ScHfIrCu [F-43m], (110) surface plane, t_film = 9.1 Å by r2SCAN+D3(BJ) → work function 3.8 eV
BaMgAuGe2 [F222] by PET-MAD-S 1.6 (machine-learned potential) → volume 23 Å³ per atom
MgCd2S3 [Cmc21], (010) surface plane, t_film = 7.1 Å by optPBE-vdW (remark: doubtful: it includes the strain energy of another functional's geometry) → surface energy 0.5 J/m²
Ga4Al4N7P [Pm], point defect Pb_Al (site 1 of 4), 1 out of 8 by DFT (LDA) (remark: doubtful: it includes the strain energy of another functional's geometry) → substitution energy 5.4 eV
Sn3Ge3Si [Cm], point defect N_Ge (site 3 of 6), 16.7% N doping by DFT-HSE06 → density of states within about 0.4 eV of the Fermi level 0.121 states/eV per atom
MnSe [P63/mmc], (11-20) surface, 7.5 Å film by PBEsol+DMFT (remark: not the ground state) → calculated band gap 0.0 eV; vs measured: bulk MnSe (NaCl type, Fm-3m): band gap = 2.5 eV
In2Ga3Al3P8 [Pm], point defect V_Al^× (site 1 of 3), 32-atom supercell, elemental reference states by MS1 (remark: doubtful: it includes the strain energy of another functional's geometry) → formation energy 5.3 eV
GaAlSb2 [C222], point defect V_Sb^× (site 1 of 2), 24-atom supercell, elemental reference states by DFT (LDA) (remark: doubtful: it includes the strain energy of another functional's geometry) → formation energy 3.3 eV
IrNi5 [Amm2] by DFT-PBEsol → density of states within about 0.4 eV of the Fermi level 1.617 states/eV per atom, spin polarisation near the Fermi level -45.07 %, largest spin moment on one atom 0.780 μB
Mg2La3Ga9 [C2/m], point defect Mg_Ga^× (3-fold site), 28-atom supercell, elemental reference states by DFT-r2SCAN → formation energy 0.6 eV
ZrNi6Si6 [P6/mmm] by DFT (LDA) → calculated band gap 0.0 eV
In4GeS3 [I4/mmm], (100) surface plane, t_film = 5.6 Å by DFT-r2SCAN → surface energy 0.3 J/m²
Pd5CdP [P4/mmm], point defect Se_P, 1 out of 4 by DFT-r2SCAN → lattice constant a 3.962 Å, lattice constant c 7.005 Å, mean distance from the doped site to its 8 nearest neighbours 2.499 Å, change in volume per atom 1.462 %
ZrWMo2S8 [P3m1], In substituting for Mo (site 2 of 2), 1 in 8 by r2SCAN+rVV10 → lattice constant a 3.302 Å, lattice constant c 24.69 Å, mean distance from the doped site to its 6 nearest neighbours 2.561 Å, change in volume per atom 1.863 %
SrLaAuIn [F-43m] by DFT-PBEsol → density of states within about 0.4 eV of the Fermi level 0.666 states/eV per atom
LiTiSi2O6 [C2/c] by HSE12 → largest spin moment on one atom 0.759 μB
Y2IrSi2 [P4/mbm], (100) surface plane, t_film = 6.4 Å by DFT-r2SCAN → surface energy 1.6 J/m²
Pd2Ge [P31m], point defect Pt_Ge (site 2 of 2), 1 out of 9 by DFT-HSE06 → density of states within about 0.4 eV of the Fermi level 0.281 states/eV per atom
rhombohedral trinickel carbide, point defect Ta_Ni, 16.7% Ta doping by DFT-HSE06 → density of states within about 0.4 eV of the Fermi level 0.321 states/eV per atom
TaPt2, thin film exposing the (001) face, ca. 10 Å thick, outermost platinum exchanged for nickel by DFT-PBEsol → calculated band gap 0.0 eV
AlP (aluminum monophosphide) [P42/mnm], (001) surface plane, t_film = 3.9 Å by HISS → electron affinity 3.3 eV
BaTiNiAs2, thin film exposing the (100) face, ca. 12 Å thick, outermost titanium exchanged for hafnium by DFT-HSE06 (remark: doubtful) → calculated smallest direct gap 0.637 eV
VAu3 [P4/nmm], (100) surface plane, t_film = 7.8 Å by r2SCAN+SOC → density of states within about 0.2 eV of the Fermi level 0.555 states/eV per atom
Pt3Ag [P-6m2] by HSE12s → density of states within about 0.4 eV of the Fermi level 0.683 states/eV per atom